1. hexagonal YSeH in P-6m2, (11-20) slab, 3.8 Å thick: PW91 calculated smallest direct gap 0.973 eV
2. WMo3S2Se6 in Cm, Cr substituting for Mo (site 1 of 3), 1 in 6: PBE+D3(BJ) (remark: doubtful) substitution energy 0.75 eV
3. orthorhombic PtPdGeSi in Pmc21, (010) slab, 6.2 Å thick: r2SCAN (remark: doubtful: it includes the strain energy of another functional's geometry) surface energy 1.82 J/m2
4. Ba2PdO3, (100) film, about 10 Å thick, with Pb for the outermost Ba: PBE calculated band gap 0.00 eV